Zr2V3Mn (space group R-3m) was studied in WC, where its mean density of states in a window of roughly ±0.2 eV centred on EF equals 1.182 states/eV per atom.
KCrAs (space group P4/nmm) was studied in PBE, where its mean density of states in a window of roughly ±0.2 eV centred on EF equals 0.832 states/eV per atom and its largest atomic spin magnetic moment equals 1.828 Bohr magnetons.
Within LDA, Re2S3Se (space group Pm) is found to have a mean density of states in a window of roughly ±0.2 eV centred on EF of 0.276 states/eV per atom.
IrAu3N (space group Pm-3m) was studied in PBEsol, where its mean density of states in a window of roughly ±0.2 eV centred on EF equals 0.677 states/eV per atom.
Within PW91, Cd3WS6 (space group Fm-3m) is found to have a mean density of states in a window of roughly ±0.2 eV centred on EF of 0.823 states/eV per atom.
Within LAK, D019 Fe3Sn (space group P63/mmc) (no spin) is found to have a mean density of states in a window of roughly ±0.2 eV centred on EF of 2.982 states/eV per atom.
Ag5NiSn2 (space group Pmm2) (uniaxially strained by +2% along [100]) was studied in PBE, where its mean density of states in a window of roughly ±0.2 eV centred on EF equals 0.354 states/eV per atom.
Within PBEsol, TaW4Mo3 (space group Cmmm) (+2% uniaxial strain along [010]) is found to have a mean density of states in a window of roughly ±0.2 eV centred on EF of 0.466 states/eV per atom, a strain-induced change in total energy of 6.656 meV per atom and an axial stress under uniaxial loading (tensile positive) of 6.867 GPa.